| Formula | Case | Method | Remark | Result |
|---|---|---|---|---|
| gaseous Se(tBu)Cl | name: (tert-butyl)chloroselenium | G0W0@ωB97X-D3(BJ)//ωB97X-D3(BJ) | not checked against measurements | binding energy of occupied level 12 (counted from the highest, with levels of like energy grouped) 21.3 eV; binding energy of occupied level 13 (counted from the highest, with levels of like energy grouped) 22.8 eV; binding energy of occupied level 14 (counted from the highest, with levels of like energy grouped) 25.4 eV; binding energy of occupied level 15 (counted from the highest, with levels of like energy grouped) 26.3 eV |
| the aqueous cleavage of the Si-O bond of SiF-O at a corner of the prism Si6O9, on the edge between its two triangles, whose other corners bear H (a cluster model of SiO2) by water (helped by H3PO4) | 3 further explicit waters, etchant at 1 mol/L, associative path | PBE0-D3(BJ)/SMD//B3LYP-D4 | this method missed its lab check; the change with temperature is unreliable | log10 of the Eyring rate per bond in s⁻¹ (80 °C, 1 mol/L of etchant) 1.7; log10 of the Eyring rate per bond in s⁻¹ (160 °C, 1 mol/L of etchant) 1.8 |